Simulation summary

crystal, space group, method, remark, "E_mix (ref. PtGe and PdGe, both Pnma) [meV atom⁻¹]"
Pd3PtGe4, Pm, PBE, doubtful: it includes the strain energy of another functional's geometry, -6.853